ScInGaAlS$_{6}$ [R3] by MACE-MPA-0 (machine-learned potential) → shear modulus (Hill average) 27.86 GPa, Young's modulus (Hill average) 75.26 GPa, elastic constant C11 131.1 GPa, elastic constant C12 72.12 GPa, elastic constant C13 54.11 GPa, elastic constant C33 134.0 GPa
GaAl$_{5}$P$_{6}$ [Pmm2] by DFT-PBE → energy of formation -0.6 eV per atom
Sb2SeSTe [P2/m], two-dimensional crystal, 3 ML by PBE+D3(BJ) → electron affinity 4.7 eV
AgPdMn$_{2}$As$_{2}$ (001) surface [P$\bar{4}$m2], 19.5 Å slab by PET-OMat-S (machine-learned potential) (remark: not the ground state) → surface energy 0.5 J/m²
GeSi$_{2}$ [C2/m] by PET-OMat-S (machine-learned potential) → energy of formation 0.0 eV per atom
TiAu4 [C2/m], Cu substituting for Au, 1 in 24 by AM05 (remark: doubtful: it includes the strain energy of another functional's geometry) → substitution energy 0.3 eV
2H-silver (0001) surface, 4.7 Å slab by DFT (r2SCAN) (remark: doubtful: it includes the strain energy of another functional's geometry) → surface energy 0.8 J/m² [experiment: Ag (Fm-3m): mean surface energy 1.13 J/m²]
Ta$_{2}$PdS$_{6}$ [C2/m], 2D form, 1-layer by DFT (LDA) → work function 5.8 eV
rhombohedral bismuth ferrite by vdW-DF2 → largest spin moment on one atom 3.782 μB [experiment: ordered moment 3.7 μB (perovskite, for Fe, neutron diffraction)]
ordered Al$_{0.5}$In$_{0.5}$P$_{0.5}$Sb$_{0.5}$ [Pmm2], neutral Vac$_\text{Al}$, 32-atom simulation cell, with respect to the elemental phases by DFT-PBEsol → defect formation energy 2.7 eV
GaAl$_{2}$N$_{3}$ [P3m1], neutral Vac$_\text{N}$ (site 3 of 6), 48-atom simulation cell, with respect to the elemental phases by MACE-MPA-0 (machine-learned potential) → defect formation energy 4.7 eV
CuPt-ordered InAs$_{0.5}$Sb$_{0.5}$ by DFT-PBEsol → energy of formation -0.1 eV per atom